Mg<sub>4</sub>Cd<sub>3</sub>O<sub>7</sub> in R-3m, No. 166 | DFT-PBE | computed band gap: 0.71 eV
CdZnNb2S7 in C2, -0.75% biaxial strain in the (001) plane | PBE0@PBE | computed band gap: 2.28 eV
SnO2 in P42/nmc | DFT-PBE | computed band gap: 0.74 eV [observed: SnO2 (tetragonal, P42/mnm): band gap = 3.6 eV]
HfZrSnS<sub>6</sub> in P3m1, No. 156, (0001) plane strained biaxially by +0.75% | HSE06@PBE | computed band gap: 1.76 eV